Calculated properties

## Al2As2In2PSb (P1)
PBE results
unit-cell edge length a: 4.246 Å
unit-cell edge length b: 6.018 Å
unit-cell edge length c: 8.508 Å
density ρ: 4.478 g/cc
⟨dNN⟩: 2.524 Å

## MoW2 (Fmmm), -0.75% uniaxial deformation along [010]
r2SCAN results
unit-cell edge length a: 3.171 Å
unit-cell edge length b: 4.442 Å
unit-cell edge length c: 13.49 Å
density ρ: 16.21 g/cc
⟨dNN⟩: 2.729 Å
smallest first-neighbour distance of tungsten: 2.729 Å

## PtCo2Al6 (P4/mmm), at 6 GPa
PBE results
unit-cell edge length a: 4.125 Å
unit-cell edge length c: 8.052 Å
density ρ: 5.755 g/cc
⟨dNN⟩: 2.439 Å
smallest first-neighbour distance of aluminum: 2.427 Å
longest Al–neighbour distance in the first coordination sphere: 2.917 Å

## Ga4SSe3 (P3m1)
PBE+D3(BJ) results
unit-cell edge length a: 3.738 Å
unit-cell edge length c: 15.75 Å
density ρ: 4.774 g/cc
⟨dNN⟩: 2.444 Å
smallest first-neighbour distance of gallium: 2.394 Å
longest Ga–neighbour distance in the first coordination sphere: 2.472 Å